Bi2Sb2STe5 (R3m), +1% uniaxial strain along [11-20] | DFT (LDA) | electron effective mass 0.20 m_e
UH2O4 (Cmce, #64), biaxial ε∥ = +3%, (100) plane | DFT-r2SCAN | electron effective mass 4.62 m_e